Computed values

Compound & Functional & Remark & Thermodynamic threshold (T = 0 K) [eV] \\
\hline
the gas-phase dissociative ionization e⁻ + Nb(OEt) → Nb⁺ + OEt + 2 e⁻ & ωB97M-V//ωB97X-D3(BJ) & not checked against measurements; unsure, as CCSD(T) disagrees; an atom's spin-orbit lowering may be too small; a structure keeps a stray imaginary mode & 10.70 \\